First-principles data

Y-Pd-Cu-Ga compound YPd₂CuGa₂ (space group P-3m1) by PET-OMat-S (machine-learned potential) → bulk modulus B 99 GPa
Sb₂SiO₅ (space group Cmc2₁) by MACE-MPA-0+D3(BJ) (machine-learned potential) → bulk modulus B 75 GPa